compound & symmetry & system & method & remark & result \\
\hline
Sc2CoGa & - & (110) film, about 9 Å thick, with Al for the outermost Ga & DFT (PBEsol) & - & mean NN distance 2.533 Å; thickness t measured between outermost atomic centres 7.294 Å; distance from a substituent to the closest unsubstituted atom of the slab 2.754 Å \\
TiV$_{2}$NiSi$_{2}$(11$\bar{2}$0) surface & R$\bar{3}$m & thickness t = 5.5 Å & DFT (r2SCAN) & doubtful & mean NN distance 2.370 Å; z$_{max}$ − z$_{min}$ of the slab's atomic positions 4.075 Å; smallest interatomic separation 2.279 Å \\
Be$_{3}$N$_{2}$ & - & (10-10) film, around 7 angstroms thick, outermost beryllium swapped out for manganese & DFT (PBEsol) & - & mean NN distance 1.684 Å; thickness t measured between outermost atomic centres 7.152 Å; distance from a substituent to the closest unsubstituted atom of the slab 1.811 Å \\
L21 GdPd$_{2}$In(110) surface & - & thickness t = 7.1 Å & DFT (PBEsol) & - & mean NN distance 2.792 Å; z$_{max}$ − z$_{min}$ of the slab's atomic positions 4.992 Å; smallest interatomic separation 2.722 Å \\
Ti$_{2}$PdZn(100) surface & I4/mmm & thickness t = 3.8 Å & DFT (r2SCAN) & - & mean NN distance 2.585 Å; z$_{max}$ − z$_{min}$ of the slab's atomic positions 2.303 Å; smallest interatomic separation 2.556 Å \\
Pb$_{2}$Sn$_{4}$S$_{3}$Se$_{3}$(110) surface & P2/m & thickness t = 10.8 Å & DFT (r2SCAN) & - & mean NN distance 2.720 Å; z$_{max}$ − z$_{min}$ of the slab's atomic positions 9.889 Å; smallest interatomic separation 2.550 Å \\
UCuGa(10$\bar{1}$0) surface & P6$_{3}$/mmc & thickness t = 4.0 Å & DFT (PBEsol) & - & mean NN distance 2.619 Å; z$_{max}$ − z$_{min}$ of the slab's atomic positions 2.643 Å; smallest interatomic separation 2.543 Å \\
V$_{3}$Se$_{4}$(110) surface & C2/m & thickness t = 6.4 Å & DFT (PBEsol) & not the ground state & mean NN distance 2.373 Å; z$_{max}$ − z$_{min}$ of the slab's atomic positions 5.751 Å; smallest interatomic separation 2.328 Å \\
Ta$_{4}$WC$_{5}$(001) surface & I4/mmm & thickness t = 11.0 Å & DFT (r2SCAN) & - & mean NN distance 2.156 Å; z$_{max}$ − z$_{min}$ of the slab's atomic positions 8.973 Å; smallest interatomic separation 2.089 Å \\
La$_{2}$PdAgGe$_{2}$(11$\bar{2}$0) surface & P$\bar{6}$m2 & thickness t = 8.8 Å & DFT (r2SCAN) & - & mean NN distance 2.698 Å; z$_{max}$ − z$_{min}$ of the slab's atomic positions 6.894 Å; smallest interatomic separation 2.518 Å \\
Ca$_{3}$Au$_{9}$Sn$_{2}$(010) surface & C2/m & thickness t = 10.4 Å & DFT (r2SCAN) & - & mean NN distance 2.823 Å; z$_{max}$ − z$_{min}$ of the slab's atomic positions 9.241 Å; smallest interatomic separation 2.677 Å \\
Ta$_{8}$Rh(110) surface & I4/mmm & thickness t = 13.6 Å & DFT (r2SCAN) & - & mean NN distance 2.773 Å; z$_{max}$ − z$_{min}$ of the slab's atomic positions 11.33 Å; smallest interatomic separation 2.692 Å \\
LaCoGeN(100) surface & P4/nmm & thickness t = 5.7 Å & DFT (r2SCAN) & - & mean NN distance 2.076 Å; z$_{max}$ − z$_{min}$ of the slab's atomic positions 4.191 Å; smallest interatomic separation 1.872 Å \\
FeZn$_{2}$(001) surface & I4$_{1}$/amd & thickness t = 16.3 Å & DFT (PBEsol) & - & mean NN distance 2.546 Å; z$_{max}$ − z$_{min}$ of the slab's atomic positions 14.92 Å; smallest interatomic separation 2.487 Å \\
AuAg5 & P4/mmm & (110) surface, 4.1 Å film & DFT (r2SCAN) & - & mean NN distance 2.833 Å; z$_{max}$ − z$_{min}$ of the slab's atomic positions 2.033 Å; smallest interatomic separation 2.804 Å \\
CaRhGa$_{3}$(100) surface & I4mm & thickness t = 10.5 Å & DFT (r2SCAN) & - & mean NN distance 2.579 Å; z$_{max}$ − z$_{min}$ of the slab's atomic positions 8.634 Å; smallest interatomic separation 2.419 Å \\
InSiS$_{3}$ & P$\bar{3}$1m & sheet, 1 layer thick & HSE06+D3 & - & mean NN distance 2.237 Å; thickness t measured between outermost atomic centres 3.349 Å; a-axis length 6.196 Å \\
Ti5In4 & I4/mmm & (110) surface, 7.1 Å film & DFT (r2SCAN) & - & mean NN distance 2.872 Å; z$_{max}$ − z$_{min}$ of the slab's atomic positions 5.417 Å; smallest interatomic separation 2.820 Å \\
Fe$_{8}$Al$_{2}$Si(001) surface & C2/m & thickness t = 10.6 Å & DFT (PBEsol) & - & mean NN distance 2.340 Å; z$_{max}$ − z$_{min}$ of the slab's atomic positions 9.670 Å; smallest interatomic separation 2.277 Å \\
CuSn$_{4}$(101) surface & P4/nbm & thickness t = 4.3 Å & DFT (r2SCAN) & - & mean NN distance 2.605 Å; z$_{max}$ − z$_{min}$ of the slab's atomic positions 3.056 Å; smallest interatomic separation 2.568 Å \\
Zr$_{3}$Ir$_{2}$AuAl$_{3}$(10$\bar{1}$0) surface & P$\bar{6}$2m & thickness t = 12.6 Å & DFT (r2SCAN) & - & mean NN distance 2.651 Å; z$_{max}$ − z$_{min}$ of the slab's atomic positions 11.06 Å; smallest interatomic separation 2.570 Å \\
TiTaW4 & Cmmm & (100) surface, 6.7 Å film & DFT (r2SCAN) & - & mean NN distance 2.683 Å; z$_{max}$ − z$_{min}$ of the slab's atomic positions 4.515 Å; smallest interatomic separation 2.627 Å \\
CuHgO2 & C2/m & (010) surface, 6.0 Å film & DFT (PBEsol) & - & mean NN distance 1.934 Å; z$_{max}$ − z$_{min}$ of the slab's atomic positions 4.130 Å; smallest interatomic separation 1.794 Å \\
AuSn4 & I41/a & (110) surface, 6.6 Å film & DFT (r2SCAN) & - & mean NN distance 2.842 Å; z$_{max}$ − z$_{min}$ of the slab's atomic positions 5.291 Å; smallest interatomic separation 2.783 Å \\
Fe$_{3}$Ir$_{8}$(100) surface & C2/m & thickness t = 12.2 Å & DFT (PBEsol) & - & mean NN distance 2.582 Å; z$_{max}$ − z$_{min}$ of the slab's atomic positions 11.48 Å; smallest interatomic separation 2.517 Å \\
AcZnPO & P4/nmm & (100) surface, 14.3 Å film & hybrid DFT (HSE06) & - & mean NN distance 2.407 Å; z$_{max}$ − z$_{min}$ of the slab's atomic positions 12.48 Å; smallest interatomic separation 2.327 Å \\
InTaO4 & Cmmm & (100) surface, 16.9 Å film & hybrid DFT (HSE06) & - & mean NN distance 1.961 Å; z$_{max}$ − z$_{min}$ of the slab's atomic positions 16.49 Å; smallest interatomic separation 1.814 Å \\
Ru$_{2}$Si & - & (010) film, around 8 angstroms thick, outermost ruthenium swapped out for cobalt & DFT (PBEsol) & - & mean NN distance 2.342 Å; thickness t measured between outermost atomic centres 5.843 Å; distance from a substituent to the closest unsubstituted atom of the slab 2.273 Å \\
CeS$_{2}$(100) surface & P4/nmm & thickness t = 8.0 Å & DFT (r2SCAN) & - & mean NN distance 2.705 Å; z$_{max}$ − z$_{min}$ of the slab's atomic positions 8.670 Å; smallest interatomic separation 2.589 Å \\
MoPtNi2 & I4/mmm & (100) surface, 3.7 Å film & DFT (r2SCAN) & - & mean NN distance 2.464 Å; z$_{max}$ − z$_{min}$ of the slab's atomic positions 2.206 Å; smallest interatomic separation 2.437 Å \\
Sc3RuCo2Sn3 & P-62m & (10-10) surface, 19.2 Å film & DFT (PBEsol) & - & mean NN distance 2.649 Å; z$_{max}$ − z$_{min}$ of the slab's atomic positions 17.33 Å; smallest interatomic separation 2.564 Å \\
SrMgZn & P-6m2 & (11-20) surface, 4.8 Å film & DFT (PBEsol) & - & mean NN distance 2.890 Å; z$_{max}$ − z$_{min}$ of the slab's atomic positions 3.020 Å; smallest interatomic separation 2.711 Å \\